Crystal  Space group  Case  Theory  Result
Cs5TlCl6  C2/m  -  r2SCAN+rVV10  shortest Tl–Cl distance 3.27 angstrom; shortest Cs–Cl distance 3.41 angstrom
SrZrSiO5  C2/c  electrons  HSE06 with spin–orbit coupling  thermopower at 900 K for a doping level of 1e+18 cm⁻³ -706 uV/K; thermopower at 900 K for a doping level of 1e+19 cm⁻³ -508 uV/K; thermopower at 900 K for a doping level of 1e+20 cm⁻³ -313 uV/K; thermopower at 900 K for a doping level of 1e+21 cm⁻³ -144 uV/K
Bi2ScAlO6  P21/c  holes in the valence band  r2SCAN with spin–orbit coupling  maximum PF/τ at room temperature 11 ×10¹⁰ W/(m K² s); maximum PF/τ at 600 K 27 ×10¹⁰ W/(m K² s); maximum PF/τ at 900 K 39 ×10¹⁰ W/(m K² s)
zircon-type ScVO4  I41/amd  holes  HSE06 with spin–orbit coupling  thermopower at 600 K for a doping level of 1e+18 cm⁻³ 764 uV/K; thermopower at 600 K for a doping level of 1e+19 cm⁻³ 566 uV/K; thermopower at 600 K for a doping level of 1e+20 cm⁻³ 369 uV/K; thermopower at 600 K for a doping level of 1e+21 cm⁻³ 185 uV/K
skutterudite Sn3Ir2Se3  -  -  r2SCAN meta-GGA  phonon cutoff frequency 252 cm-1; highest LO phonon frequency at Γ 252 cm-1; phonon band centre 155 cm-1; first-moment Debye temperature 298 K; largest phonon band gap 7 cm-1; zero-point energy correction 28.9 meV per atom
MgIn2SnAs4  I-42m  -  HSE06 with spin–orbit coupling  ni(600 K) 2.1e+15 cm⁻³; ni(900 K) 6.9e+16 cm⁻³
Cu2ZnGeTe4  I-4  n-type conduction  HSE06 with spin–orbit coupling  thermopower at room temperature for a doping level of 1e+18 cm⁻³ -374 uV/K; thermopower at room temperature for a doping level of 1e+19 cm⁻³ -189 uV/K; thermopower at room temperature for a doping level of 1e+20 cm⁻³ -65 uV/K; thermopower at room temperature for a doping level of 1e+21 cm⁻³ -32 uV/K
Ba2La2CoTe2O12  R-3  -  r2SCAN+U  mean Ba on-site force constant 100 N/m; mean La on-site force constant 176 N/m; mean Co on-site force constant 155 N/m; mean Te on-site force constant 739 N/m; mean O on-site force constant 191 N/m
GaAl3N4  Pmn21  -  r2SCAN meta-GGA  mean longitudinal optical phonon energy 106 meV
Cu2ZnSiTeS3  Cm  -  r2SCAN meta-GGA  highest linear electro-optical (Pockels) coefficient 3.61 pm/V; max. electro-optic FOM (n³r) 81.7 pm/V; max. EO figure of merit n³r/εr (εr parallel to the field) 8.13 pm/V
CdCON2H4Cl2  P-1  -  r2SCAN+rVV10  phonon cutoff frequency 3635 cm-1; highest LO phonon frequency at Γ 3635 cm-1; phonon band centre 909 cm-1; first-moment Debye temperature 1744 K; largest phonon band gap 1682 cm-1; zero-point energy correction 169.1 meV per atom
Sr2InSbO6  P21/c  -  r2SCAN meta-GGA  shortest Sb–O distance 1.99 angstrom; shortest In–O distance 2.15 angstrom; shortest Sr–O distance 2.52 angstrom